Hf2Ga3 [P4/m]
functional: DFT-r2SCAN
reflectivity at 450 nm: 54 %
reflectivity at 550 nm: 52 %
reflectivity at 633 nm: 52 %
reflectivity at 650 nm: 52 %

Sr2Pd3GeSb4 [P-4m2]
functional: DFT-r2SCAN
reflectivity at 450 nm: 45 %
reflectivity at 550 nm: 44 %
reflectivity at 633 nm: 46 %
reflectivity at 650 nm: 46 %

Ti10BSb6 [P-31m]
functional: DFT-r2SCAN
reflectivity at 450 nm: 43 %
reflectivity at 550 nm: 50 %
reflectivity at 633 nm: 49 %
reflectivity at 650 nm: 49 %

CaGaO₅Te [C2/c]
functional: DFT-r2SCAN
reflectivity at 450 nm: 14 %
reflectivity at 550 nm: 11 %
reflectivity at 633 nm: 9 %
reflectivity at 650 nm: 8 %

LaPt₂Si₃ [I4/mmm]
functional: DFT-r2SCAN
reflectivity at 450 nm: 46 %
reflectivity at 550 nm: 42 %
reflectivity at 633 nm: 42 %
reflectivity at 650 nm: 42 %

AuIr₂Sc₄ [R3̄m]
functional: DFT-r2SCAN
reflectivity at 450 nm: 38 %
reflectivity at 550 nm: 52 %
reflectivity at 633 nm: 51 %
reflectivity at 650 nm: 51 %

AmSi₂ [I4₁/amd]
functional: DFT-r2SCAN
reflectivity at 450 nm: 49 %
reflectivity at 550 nm: 54 %
reflectivity at 633 nm: 55 %
reflectivity at 650 nm: 55 %

SnBiP2 [R-3m]
functional: DFT-r2SCAN
reflectivity at 450 nm: 82 %
reflectivity at 550 nm: 78 %
reflectivity at 633 nm: 77 %
reflectivity at 650 nm: 76 %

YZn2Sn [P4/mmm]
functional: DFT-r2SCAN
reflectivity at 450 nm: 69 %
reflectivity at 550 nm: 67 %
reflectivity at 633 nm: 65 %
reflectivity at 650 nm: 65 %

Y5GaS4 [I4/m]
functional: DFT-r2SCAN
reflectivity at 450 nm: 32 %
reflectivity at 550 nm: 36 %
reflectivity at 633 nm: 42 %
reflectivity at 650 nm: 43 %

Ga₃PdZr₂ [Cm]
functional: DFT-r2SCAN
reflectivity at 450 nm: 47 %
reflectivity at 550 nm: 46 %
reflectivity at 633 nm: 49 %
reflectivity at 650 nm: 50 %

Cr₂Fe₂GeMn₂Si [P4̄m2]
functional: DFT-r2SCAN
reflectivity at 450 nm: 52 %
reflectivity at 550 nm: 57 %
reflectivity at 633 nm: 61 %
reflectivity at 650 nm: 61 %

CuMg₂Ni₂ [P4/mbm]
functional: DFT-r2SCAN
reflectivity at 450 nm: 55 %
reflectivity at 550 nm: 54 %
reflectivity at 633 nm: 56 %
reflectivity at 650 nm: 56 %

AlGaY [C2/m]
functional: DFT-r2SCAN
reflectivity at 450 nm: 54 %
reflectivity at 550 nm: 53 %
reflectivity at 633 nm: 48 %
reflectivity at 650 nm: 48 %

BaGa₂Zn₂ [P4/nmm]
functional: DFT-r2SCAN
reflectivity at 450 nm: 52 %
reflectivity at 550 nm: 53 %
reflectivity at 633 nm: 50 %
reflectivity at 650 nm: 50 %

AuCd₃Li₈ [Cm]
functional: DFT-r2SCAN
reflectivity at 450 nm: 58 %
reflectivity at 550 nm: 69 %
reflectivity at 633 nm: 85 %
reflectivity at 650 nm: 86 %

ordered BaMg₀.₂₅Zn₀.₇₅ [P4/mmm]
functional: DFT-r2SCAN
reflectivity at 450 nm: 58 %
reflectivity at 550 nm: 62 %
reflectivity at 633 nm: 50 %
reflectivity at 650 nm: 48 %

As₂CaCoNi [I4̄m2]
functional: DFT-r2SCAN
reflectivity at 450 nm: 43 %
reflectivity at 550 nm: 48 %
reflectivity at 633 nm: 54 %
reflectivity at 650 nm: 54 %

CuPd₂Pt₄ [C2/m]
functional: DFT-r2SCAN
reflectivity at 450 nm: 69 %
reflectivity at 550 nm: 74 %
reflectivity at 633 nm: 76 %
reflectivity at 650 nm: 77 %

CuHoIn [P6̄2m]
functional: DFT-r2SCAN
reflectivity at 450 nm: 50 %
reflectivity at 550 nm: 55 %
reflectivity at 633 nm: 53 %
reflectivity at 650 nm: 55 %

Ba₂Ga₆NiRh [R3̄m]
functional: DFT-r2SCAN
reflectivity at 450 nm: 56 %
reflectivity at 550 nm: 56 %
reflectivity at 633 nm: 58 %
reflectivity at 650 nm: 57 %

ScNi2Al [Fm-3m]
functional: DFT-r2SCAN
reflectivity at 450 nm: 41 %
reflectivity at 550 nm: 42 %
reflectivity at 633 nm: 40 %
reflectivity at 650 nm: 39 %

C₃N₃P₂Ti₈ [P3̄m1]
functional: DFT-r2SCAN
reflectivity at 450 nm: 45 %
reflectivity at 550 nm: 48 %
reflectivity at 633 nm: 58 %
reflectivity at 650 nm: 60 %

Pd6AuSn [C2/m]
functional: DFT-r2SCAN
reflectivity at 450 nm: 56 %
reflectivity at 550 nm: 61 %
reflectivity at 633 nm: 63 %
reflectivity at 650 nm: 63 %